At the r2SCAN level, Tl₂Pb₂Ge₂O₇ (P3̄m1) shows an electrons per atom (filled shells, Tl 6s) of 1.8, a band centre from the valence band top (filled shells, Tl 6s) of -2.63 eV, an electrons per atom (filled shells, Tl 6p) of 0.6, a band centre from the valence band top (filled shells, Tl 6p) of -2.58 eV, an electrons per atom (filled shells, Pb 6s) of 1.6 and a band centre from the valence band top (filled shells, Pb 6s) of -5.60 eV.
At the r2SCAN+U level, RaCuFeCmO₅ (P4mm) shows an electrons per atom (filled shells, Cu 3d) of 9.2, a band centre from the valence band top (filled shells, Cu 3d) of -4.37 eV, an electrons per atom (filled shells, Fe 3d) of 5.8, a band centre from the valence band top (filled shells, Fe 3d) of -6.05 eV, an electrons per atom (filled shells, Cm 6d) of 1.2 and a band centre from the valence band top (filled shells, Cm 6d) of -3.92 eV.
According to r2SCAN+U, MgUF₆ (Fm3̄m) has an electrons per atom (filled shells, U 6d) of 1.1, a band centre from the valence band top (filled shells, U 6d) of -5.61 eV, an electrons per atom (filled shells, U 5f) of 2.6, a band centre from the valence band top (filled shells, U 5f) of -1.25 eV, an electrons per atom (filled shells, F 2p) of 5.6 and a band centre from the valence band top (filled shells, F 2p) of -4.96 eV.
According to r2SCAN, CaAuInGa (C2/m) has an electrons per atom (filled shells, Ga 4s) of 1.3, a band centre from the Fermi level (filled shells, Ga 4s) of -6.45 eV, an electrons per atom (filled shells, Ga 4p) of 2.6 and a band centre from the Fermi level (filled shells, Ga 4p) of -2.93 eV.
According to r2SCAN, ZnInON (Pmc21) has an electrons per atom (filled shells, O 2p) of 5.1, a band centre from the valence band top (filled shells, O 2p) of -3.37 eV, an electrons per atom (filled shells, N 2p) of 4.5 and a band centre from the valence band top (filled shells, N 2p) of -2.03 eV.
According to r2SCAN+rVV10, Li₃Ca₃Bi₂Sb (P6̄2m) has an electrons per atom (filled shells, Bi 6s) of 1.8, a band centre from the valence band top (filled shells, Bi 6s) of -10.19 eV, an electrons per atom (filled shells, Bi 6p) of 4.9, a band centre from the valence band top (filled shells, Bi 6p) of -1.59 eV, an electrons per atom (filled shells, Sb 5s) of 1.7 and a band centre from the valence band top (filled shells, Sb 5s) of -8.68 eV.
According to r2SCAN+U+rVV10, KMnInCl4 (P21/m) has an electrons per atom (filled shells, In 5p) of 0.7, an electrons per atom (filled shells, Cl 3p) of 5.6 and a band centre from the valence band top (filled shells, Cl 3p) of -2.45 eV.
At the r2SCAN level, YNi₄Ga (P6̄m2) shows an electrons per atom (filled shells, Y 4d) of 2.2, a band centre from the Fermi level (filled shells, Y 4d) of -2.76 eV, an electrons per atom (filled shells, Ni 3d) of 8.9, a band centre from the Fermi level (filled shells, Ni 3d) of -1.86 eV, an electrons per atom (filled shells, Ga 4s) of 1.2 and a band centre from the Fermi level (filled shells, Ga 4s) of -7.37 eV.
According to r2SCAN, Sr₂CaAl₉ (R3̄m) has an electrons per atom (filled shells, Al 3p) of 2.4 and a band centre from the Fermi level (filled shells, Al 3p) of -3.25 eV.
At the r2SCAN level, MoFe₅ (F4̄3m) shows an electrons per atom (filled shells, Mo 4d) of 5.4, a band centre from the Fermi level (filled shells, Mo 4d) of -3.00 eV, an electrons per atom (filled shells, Fe 3d) of 6.7 and a band centre from the Fermi level (filled shells, Fe 3d) of -2.88 eV.
At the r2SCAN level, CdZnGe2P4 (I-4) shows an electrons per atom (filled shells, Ge 4p) of 2.4, an electrons per atom (filled shells, P 3p) of 4.0 and a band centre from the valence band top (filled shells, P 3p) of -2.97 eV.
According to r2SCAN, Mn₃Si (Pmm2) has an electrons per atom (filled shells, Mn 3d) of 5.7, a band centre from the Fermi level (filled shells, Mn 3d) of -2.81 eV, an electrons per atom (filled shells, Si 3p) of 3.3 and a band centre from the Fermi level (filled shells, Si 3p) of -4.25 eV.
According to r2SCAN+rVV10, Rb₂TiTeSe₂ (Cmcm) has an electrons per atom (filled shells, Rb 4p) of 6.0, a band centre from the valence band top (filled shells, Rb 4p) of -11.02 eV, an electrons per atom (filled shells, Ti 3d) of 2.7, a band centre from the valence band top (filled shells, Ti 3d) of -2.13 eV, an electrons per atom (filled shells, Te 5s) of 1.8 and a band centre from the valence band top (filled shells, Te 5s) of -9.78 eV.
According to r2SCAN+rVV10, K2AgPbCl5 (Cmc21) has an electrons per atom (filled shells, Pb 6p) of 1.3, an electrons per atom (filled shells, Cl 3p) of 5.6 and a band centre from the valence band top (filled shells, Cl 3p) of -2.39 eV.
According to r2SCAN, ordered LaPd₃As₀.₅P₀.₅ (Pmmn) has an electrons per atom (filled shells, La 5d) of 1.8, a band centre from the Fermi level (filled shells, La 5d) of -3.08 eV, an electrons per atom (filled shells, La 4f) of 0.2, a band centre from the Fermi level (filled shells, La 4f) of -2.72 eV, an electrons per atom (filled shells, Pd 4d) of 9.2 and a band centre from the Fermi level (filled shells, Pd 4d) of -3.53 eV.
At the r2SCAN level, Na₂MnCr₂Se₆ (C2/m) shows an electrons per atom (filled shells, Mn 3d) of 5.3, a band centre from the valence band top (filled shells, Mn 3d) of -3.63 eV, an electrons per atom (filled shells, Cr 3d) of 4.7, a band centre from the valence band top (filled shells, Cr 3d) of -2.22 eV, an electrons per atom (filled shells, Se 4p) of 4.7 and a band centre from the valence band top (filled shells, Se 4p) of -2.82 eV.
At the r2SCAN level, MnNi₆Al (P4/mmm) shows an electrons per atom (filled shells, Mn 3d) of 5.7, a band centre from the Fermi level (filled shells, Mn 3d) of -2.67 eV, an electrons per atom (filled shells, Ni 3d) of 8.8, a band centre from the Fermi level (filled shells, Ni 3d) of -2.12 eV, an electrons per atom (filled shells, Al 3p) of 2.6 and a band centre from the Fermi level (filled shells, Al 3p) of -4.33 eV.
At the r2SCAN+rVV10 level, C₄H₁₁BBrF₄N (P2₁/m) shows an electrons per atom (filled shells, N 2p) of 2.7, a band centre from the valence band top (filled shells, N 2p) of -5.85 eV, an electrons per atom (filled shells, Br 4p) of 5.0, a band centre from the valence band top (filled shells, Br 4p) of -1.11 eV, an electrons per atom (filled shells, F 2p) of 5.6 and a band centre from the valence band top (filled shells, F 2p) of -3.45 eV.
According to r2SCAN, Pd₃Sn₂Sb (Cmcm) has an electrons per atom (filled shells, Pd 4d) of 9.3, a band centre from the Fermi level (filled shells, Pd 4d) of -3.53 eV, an electrons per atom (filled shells, Sn 5s) of 1.5, a band centre from the Fermi level (filled shells, Sn 5s) of -7.44 eV, an electrons per atom (filled shells, Sn 5p) of 2.5 and a band centre from the Fermi level (filled shells, Sn 5p) of -3.20 eV.
According to r2SCAN, Ba₂PdAu₃In₄ (P4̄m2) has an electrons per atom (filled shells, Ba 5p) of 6.0, a band centre from the Fermi level (filled shells, Ba 5p) of -13.79 eV, an electrons per atom (filled shells, Pd 4d) of 9.5, a band centre from the Fermi level (filled shells, Pd 4d) of -2.79 eV, an electrons per atom (filled shells, Au 5d) of 9.6 and a band centre from the Fermi level (filled shells, Au 5d) of -4.75 eV.
At the r2SCAN+rVV10 level, Zr₅P₂Te₄ (R3̄m) shows an electrons per atom (filled shells, Zr 4d) of 3.2, a band centre from the Fermi level (filled shells, Zr 4d) of -2.84 eV, an electrons per atom (filled shells, P 3p) of 3.7, a band centre from the Fermi level (filled shells, P 3p) of -4.16 eV, an electrons per atom (filled shells, Te 5s) of 1.7 and a band centre from the Fermi level (filled shells, Te 5s) of -11.68 eV.
According to r2SCAN+U, BiFeSbO6 (P-3) has an electrons per atom (filled shells, Sb 5s) of 0.7, a band centre from the valence band top (filled shells, Sb 5s) of -8.12 eV, an electrons per atom (filled shells, Sb 5p) of 1.0, a band centre from the valence band top (filled shells, Sb 5p) of -4.90 eV, an electrons per atom (filled shells, O 2p) of 5.0 and a band centre from the valence band top (filled shells, O 2p) of -2.88 eV.
At the r2SCAN+U level, Ca₂CoSbO₆ (P2₁/m) shows an electrons per atom (filled shells, Co 3d) of 6.8, a band centre from the valence band top (filled shells, Co 3d) of -4.60 eV, an electrons per atom (filled shells, Sb 5s) of 0.6, a band centre from the valence band top (filled shells, Sb 5s) of -8.13 eV, an electrons per atom (filled shells, Sb 5p) of 1.1 and a band centre from the valence band top (filled shells, Sb 5p) of -4.80 eV.
At the r2SCAN+rVV10 level, Ca6ThTe8 (Fm-3m) shows an electrons per atom (filled shells, Th 6d) of 2.4, an electrons per atom (filled shells, Th 5f) of 0.6, a band centre from the valence band top (filled shells, Th 5f) of -0.82 eV, an electrons per atom (filled shells, Te 5s) of 1.8, a band centre from the valence band top (filled shells, Te 5s) of -9.96 eV and an electrons per atom (filled shells, Te 5p) of 5.1.
At the r2SCAN level, Y₃Rh₂Sn (P4/mmm) shows an electrons per atom (filled shells, Sn 5p) of 2.9 and a band centre from the Fermi level (filled shells, Sn 5p) of -2.66 eV.
According to r2SCAN, Li₂CdHfF₈ (I4̄) has an electrons per atom (filled shells, Cd 4d) of 10, a band centre from the valence band top (filled shells, Cd 4d) of -4.23 eV, an electrons per atom (filled shells, Hf 5d) of 1.4, a band centre from the valence band top (filled shells, Hf 5d) of -2.78 eV, an electrons per atom (filled shells, F 2p) of 5.7 and a band centre from the valence band top (filled shells, F 2p) of -1.55 eV.
According to r2SCAN, MnPt₅Si (P4/mmm) has an electrons per atom (filled shells, Mn 3d) of 5.5, a band centre from the Fermi level (filled shells, Mn 3d) of -2.85 eV, an electrons per atom (filled shells, Pt 5d) of 9.0, a band centre from the Fermi level (filled shells, Pt 5d) of -3.38 eV, an electrons per atom (filled shells, Si 3p) of 2.8 and a band centre from the Fermi level (filled shells, Si 3p) of -5.12 eV.
According to r2SCAN+rVV10, Ba₃Au₄Sb₂ (C2/m) has an electrons per atom (filled shells, Sb 5p) of 4.4 and a band centre from the Fermi level (filled shells, Sb 5p) of -2.23 eV.
At the r2SCAN level, Ca₂Ir₂Al (Immm) shows an electrons per atom (filled shells, Ir 5d) of 8.5, a band centre from the Fermi level (filled shells, Ir 5d) of -2.36 eV, an electrons per atom (filled shells, Al 3p) of 2.3 and a band centre from the Fermi level (filled shells, Al 3p) of -3.11 eV.
At the r2SCAN level, LaPt₅Si₃ (Cmcm) shows an electrons per atom (filled shells, La 5d) of 2.0, a band centre from the Fermi level (filled shells, La 5d) of -2.97 eV, an electrons per atom (filled shells, La 4f) of 0.2, a band centre from the Fermi level (filled shells, La 4f) of -2.06 eV, an electrons per atom (filled shells, Pt 5d) of 9.0 and a band centre from the Fermi level (filled shells, Pt 5d) of -4.13 eV.
According to r2SCAN, Ti₄Rh₇Si₆ (Im3̄m) has an electrons per atom (filled shells, Ti 3d) of 2.8, a band centre from the Fermi level (filled shells, Ti 3d) of -2.65 eV, an electrons per atom (filled shells, Rh 4d) of 8.3, a band centre from the Fermi level (filled shells, Rh 4d) of -3.76 eV, an electrons per atom (filled shells, Si 3p) of 2.9 and a band centre from the Fermi level (filled shells, Si 3p) of -4.33 eV.
According to r2SCAN, LaP5O14 (Pmna) has an electrons per atom (filled shells, O 2p) of 4.9 and a band centre from the valence band top (filled shells, O 2p) of -2.93 eV.